At the r2SCAN+rVV10 level, Hf(NO3)4 adsorbed on a full inhibitor layer of bis(dimethylamino)dimethylsilane (bound by SiMe2(NMe2)2 + H* → SiC4H12N* + C2H7N; 2.1 per nm²) on a-SiO2 slab with 4.1 surface OH per nm² (slab cell with a surface area of 1.45 nm²) (remark: one patch of a glass that a learned potential made; the slab has a lower form) shows a closest O···Si contact, O of the molecule to Si of the surface of 3.23 angstrom, a z(Hf, precursor) − z(top heavy atom, undisturbed layer) of 1.5 angstrom and a q_Bader of the adsorbed molecule of -0.05 e.